Within rev-vdW-DF2, the sublimation 1/2 Al2(C7H17N2O)2(Me)4(s) → AlC9H23N2O(g) (C7H17N2O has SMILES CN(C)CC([O-])CN(C)C) (molecular crystal, space group P-1, 1 formula unit per primitive cell, hypothetical packing copied from the In analogue, an ordered model of a disordered crystal) (remark: this method missed its lab check on differences between like compounds; this functional's sublimation energies depend on the pseudopotentials) is found to have an enthalpy of sublimation at 298 K of 126.3 kJ mol⁻¹.
Within r2SCAN-D4//rev-vdW-DF2, Ti(C12H23P)2Cl4 in the solid state (where C12H23P has the SMILES string C1CCC(PC2CCCCC2)CC1) (molecular crystal, space group P21/c, Z = 2 in the primitive cell) (remark: the same calculation in rev-vdW-DF2 missed its lab check on differences between like compounds) is found to have an enthalpy of sublimation at 298 K of 176.1 kJ mol⁻¹.
solid Mo(C4H7)(C5H5)(CO)2 (C4H7 has SMILES C=C([CH2-])C) (molecular crystal, SG P21/c, 4 f.u./primitive cell, hypothetical packing modeled on the Cr analog) was studied in r2SCAN+rVV10//rev-vdW-DF2 (remark: the same calculation in rev-vdW-DF2 missed its lab check on differences between like compounds), where its enthalpy of sublimation at 298 K equals 101.3 kJ mol⁻¹.
the sublimation 1/2 Li2(hmds)2(C4H10O)2(s) → LiC10H28NOSi2(g) (C4H10O has SMILES CCOCC) (molecular crystal, space group P-4n2, Z = 2 in the primitive cell) was studied in PBE0-D4//rev-vdW-DF2 (remark: the same calculation in rev-vdW-DF2 missed its lab check on differences between like compounds), where its enthalpy of sublimation at 298 K equals 141.2 kJ mol⁻¹.
solid Rh(C6H8)(C5H4Me) (C6H8 has SMILES C1=CCCC=C1) (molecular crystal, space group P21/c, 4 formula units per primitive cell, hypothetical packing copied from the Ir analogue) was studied in r2SCAN-D4//rev-vdW-DF2 (remark: the same calculation in rev-vdW-DF2 missed its lab check on differences between like compounds), where its enthalpy of sublimation at 298 K equals 88.8 kJ mol⁻¹.